Mg3Ba3AsP2H3 (space group No. 146) was studied in MACE-MPA-0 (machine-learned potential) (remark: without LO-TO splitting), where its highest zone-center phonon frequency equals 883 cm⁻¹. ZrPt2Zn (space group Fm-3m) was studied in optB88-vdW, where its density of states within about 0.2 eV of the Fermi level equals 0.517 states/eV per atom and its mean Fermi velocity equals 6.739 10⁵ m/s. Al2Ga2SnAs2Se (space group C2) was studied in DFT-PBEsol, where its transverse speed of sound in a polycrystal equals 2.619 km/s and its elastic Debye temperature equals 298.1 K. Fr2KYCl6 (space group Fm-3m) was studied in DFT-PBEsol, where its formation energy equals -2.18 eV per atom.